First-principles data

Compound & System & Functional & Remark & ¹⁷O C_Q [MHz] \\
\hline
amorphous InGaZnO4 of low density (5.53 g/cm³) & O atom (bonded to 2 In and 1 Ga; 3.59 Å from the defect) at an O vacancy holding two H (charge 0; as two H on metals; the missing O was bonded to 1 In, 1 Ga and 1 Zn; nearest metals Zn at 2.6 Å, In at 2.6 Å, Ga at 2.7 Å, Zn at 2.9 Å and Zn at 3.2 Å) & LAK on r²SCAN geometries & such values missed their lab check; a learned potential made the glass & 4.91 \\